Calculated properties

At the DFT (PBEsol) level, Ag3 Cu5 (Amm2) shows a bulk modulus B of 142 GPa. At the MACE-MPA-0+D3(BJ) (machine-learned potential) level, Ba2 O6 Se1 Zn1 (Fm3̄m) shows a bulk modulus B of 120 GPa. At the SevenNet-l3i5 (machine-learned potential) level, Na2ScInI4Br2 (P-1) shows a bulk modulus B of 11 GPa. According to HSE06 hybrid DFT, Co2 Ga3 Ni1 (P4/mmm) has a bulk modulus B of 191 GPa. According to SevenNet-l3i5 (machine-learned potential), Gd2 La2 N3 O1 (Pm) has a bulk modulus B of 136 GPa. According to PET-OMAD-S (machine-learned potential), Ca1 Mg3 (Pm3̄m) has a bulk modulus B of 29 GPa. According to DFT (PBEsol), Ge2 Ir1 Ni2 Pd1 (P4mm) has a bulk modulus B of 215 GPa. According to PET-OMat-S (machine-learned potential), Mg1 N2 Sn1 (R3m) has a bulk modulus B of 112 GPa. At the DFT (PBEsol) level, Cr2 Ga1 In1 O6 (Pm) shows a bulk modulus B of 177 GPa. At the DFT (PBEsol) level, As1 F8 P1 Tl2 (C2) shows a bulk modulus B of 15 GPa. At the HSE06+D3(BJ) level, In3GaSe3S (R3m) shows a bulk modulus B of 35 GPa. At the DFT (PBEsol) level, Li1 N1 O1 Pb1 (R3m) shows a bulk modulus B of 69 GPa. According to MACE-MPA-0 (machine-learned potential), Hf4 Mo1 (R3̄m) has a bulk modulus B of 131 GPa. According to DFT (PBEsol), Zn2In3 (P-3m1) has a bulk modulus B of 47 GPa. According to DFT (PBEsol), Al4 Ir1 Pd1 (C2/m) has a bulk modulus B of 157 GPa. According to DFT (PBEsol), Al1 Ga3 Ge1 O8 (Cm) has a bulk modulus B of 165 GPa. According to PET-OMat-S (machine-learned potential), Ba1 Cd1 S2 (R3̄m) has a bulk modulus B of 25 GPa. According to DFT (PBEsol), In1 Si1 Ti2 (P4/mmm) has a bulk modulus B of 123 GPa. According to AM05, Cd1 I1 O2 Sb1 (P2₁/m) has a bulk modulus B of 61 GPa. At the BEEF-vdW level, Ca1 In1 La1 Sn1 (F4̄3m) shows a bulk modulus B of 40 GPa. According to HISS, F4 Fe1 Li1 (I4̄) has a bulk modulus B of 7 GPa. According to HSEsol, Al3 Ru4 Ti1 (I4/mmm) has a bulk modulus B of 242 GPa. According to PET-OMat-S (machine-learned potential), Ga1 Sb1 Ta6 (Pm3̄) has a bulk modulus B of 181 GPa. According to PET-OMat-S (machine-learned potential), Al1 Co1 Cu1 (I4mm) has a bulk modulus B of 152 GPa. At the DFT (PBEsol) level, ordered Sc₀.₅In₀.₅N (Pmma) shows a bulk modulus B of 158 GPa. According to DFT (PBEsol), Mo1 Ni1 Ru1 W1 (Pmm2) has a bulk modulus B of 294 GPa. According to MACE-MPA-0 (machine-learned potential), Re1 W2 (Cmmm) has a bulk modulus B of 352 GPa. At the DFT (PBEsol) level, MgZrGa6 (P4/mmm) shows a bulk modulus B of 81 GPa. According to PET-MAD-S 1.6 (machine-learned potential), B1 N2 Na2 Rb1 (I4/mmm) has a bulk modulus B of 45 GPa. According to DFT (PBEsol), CsAgCdSe2 (Cmme) has a bulk modulus B of 19 GPa. According to HSE06 hybrid DFT, Ga2 Ni1 V1 (P4/mmm) has a bulk modulus B of 170 GPa. According to DFT (PBEsol), Al2 Cu1 Rh1 Ti2 (P6̄m2) has a bulk modulus B of 148 GPa.